{"formula": "pristine Ru(0001) compared with an amorphous Si₃N₄ surface carrying 4.3 NH₂ and 4.3 NH groups per nm²", "case": "initial uptake of bis(ethylcyclopentadienyl)ruthenium after the inhibitor methoxytrimethylsilane (100 Pa; a full layer wherever it stays), under 10 Pa of precursor", "xc": "transition-state theory on r²SCAN+rVV10 (no better than guessing on published processes)", "remark": "this method missed its lab check on sticking probabilities; first steps on ideal surfaces, not a film's selectivity; one patch of a glass that a learned potential made; the slab has a lower form; this approach missed its lab check on selectivity; uptake on Ru(0001) is rough; uptake on Si3N4 is rough", "log10 of the uptake rate on Ru(0001) over that on Si3N4 (150 °C)": 13.7, "log10 of the uptake rate on Ru(0001) over that on Si3N4 (250 °C)": 11.1, "log10 of the uptake rate on Ru(0001) over that on Si3N4 (350 °C)": 9.3}